Calculated properties

Crystal & Space group & System & Functional & Remark & Result \\
\hline
ScZn2Ga & P4/mmm & Sn substituting for Ga, 1 in 8 & DFT (LDA) & - & near-Fermi-level density of states (DOS, window half-width ≈ 0.4 eV) 0.524 states/eV per atom \\
La4Te3S & R-3m & (11-20) surface, 6.5 Å film & DFT-HSE06 & - & near-Fermi-level density of states (DOS, window half-width ≈ 0.2 eV) 0.449 states/eV per atom \\
Sr2SbSnP & P21/m & (010) surface, 17.6 Å film & HISS & - & electron affinity χ 3.35 eV \\
scheelite-type LuPO$_{4}$ & - & neutral $\mathrm{Va_{Lu}}$ center, supercell size: 24 atoms, reference: pure elements & DFT-HSE06 & doubtful: it includes the strain energy of another functional's geometry & formation energy E$_{f}$ 16.32 eV \\
(110)-oriented Ta$_{8}$Nb surface & I4/mmm & slab thickness = 13.9 Å & DFT-r2SCAN & - & average nearest-neighbour interatomic distance 2.803 Å; film thickness (nucleus to nucleus) 11.51 Å; shortest interatomic distance 2.758 Å \\
Pd$_{3}$Cu$_{3}$In$_{2}$ & Pmmm & - & HISS & - & near-Fermi-level density of states (DOS, window half-width ≈ 0.4 eV) 0.248 states/eV per atom \\
La$_{4}$PdPtN$_{4}$ & Cmmm & - & SevenNet-l3i5 (machine-learned potential) & - & atomic volume 18.3 Å3/atom \\
TaNi$_{9}$Sb$_{2}$ & P4/mmm & $\mathrm{Ti_{Ta}}$ center, 1 out of 4 & PET-OMat-S (machine-learned potential) & - & substitutional energy -0.65 eV \\
(100)-oriented Sc$_{3}$Pd$_{7}$ surface & C2/m & slab thickness = 14.1 Å & DFT-r2SCAN & - & near-Fermi-level density of states (DOS, window half-width ≈ 0.2 eV) 0.373 states/eV per atom \\
Ge$_{11}$Si & R3 & neutral $\mathrm{Si_{i}}$ center, silicon-rich, 48 atoms/cell & PET-MAD-S 1.6 (machine-learned potential) & - & formation energy E$_{f}$ 3.69 eV \\
NbCl3I & C2/m & Te substituting for Cl (2-fold site), 1 in 18 & PBEsol+DMFT & - & largest long-lived d-shell local moment in the paramagnetic state 0.612 Bohr magnetons; largest instantaneous d-electron local moment 1.646 Bohr magnetons \\
Ti$_{3}$Au$_{2}$In & P4/mmm & neutral $\mathrm{Ti_{In}}$ center, supercell size: 24 atoms, reference: pure elements & DFT-PBEsol & - & formation energy E$_{f}$ 0.40 eV \\
Y$_{2}$Rh$_{3}$PdGa$_{4}$ & C222 & $\mathrm{La_{Y}}$ center, 1 out of 6 & optB88-vdW & - & near-Fermi-level density of states (DOS, window half-width ≈ 0.4 eV) 0.558 states/eV per atom \\
AgCu4In & F-43m & neutral In vacancy, 24-atom cell & DFT-r2SCAN & - & near-Fermi-level density of states (DOS, window half-width ≈ 0.4 eV) 0.328 states/eV per atom \\
Ti3Ru2Pt & P4/mmm & (101) surface, 8.8 Å film & DFT-r2SCAN & - & work function φ 3.66 eV \\
Cd$_{4}$Zn$_{2}$SeTe$_{5}$ & P1 & $\mathrm{Ga_{Cd}}$ center (site 3 of 4), 1 out of 8 & DFT-HSE06 & doubtful: a missing or small moment may come from starting with too little spin, or none & calculated largest spacing between adjacent energy levels near the Fermi level 0.595 eV; net spin magnetic moment per cell 0.000 Bohr magnetons; highest spin magnetic moment among all atomic sites 0.000 Bohr magnetons \\